DFT results

* tetragonal Cr2AgTe4 (space group I41/amd), Bi atom occupying an Ag lattice site (BiAg), sublattice concentration 1/4: SevenNet-l3i5 (machine-learned potential) ΔE_sub 0.37 eV
* (10-11) rhombohedral Pt3Pd2 surface (space group R-3m), film thickness 9.5 Å: GGA-PBE (remark: doubtful: the average over energy may be far from the value at the Fermi level itself, and can even change the other way) density of states within about 0.2 eV of the Fermi energy 1.868 states/eV per atom
* (010) orthorhombic HfTaNbC3 surface (space group Imm2), film thickness 4.5 Å: GGA-PBEsol work function φ 3.29 eV
* NbW2CrP2 (space group P4mm), neutral W-on-Nb antisite, 24-atom cell, from the pure elements: GGA-PBE defect formation enthalpy ΔHf 0.70 eV
* vacancy-ordered double perovskite Rb2WCl6 (space group Fm-3m), neutral Cl vacancy, 36-atom cell, from the pure elements: SevenNet-0 (machine-learned potential) defect formation enthalpy ΔHf 2.26 eV
* (11-20) wurtzite aluminum phosphide surface, film thickness 11.7 Å: PBEsol+D3(BJ) EA 3.99 eV
* (100) tetragonal NbNO surface (space group I41md), film thickness 7.8 Å: GGA-PBEsol ionisation energy 6.41 eV
* (100) orthorhombic SnSiO4 surface (space group Pmn21), film thickness 6.0 Å: HSE06+D3(BJ) (remark: doubtful: the cells may differ in a second way, such as a distortion that only some of them made, so their differences needn't come from the stated change) calculated bandgap 2.83 eV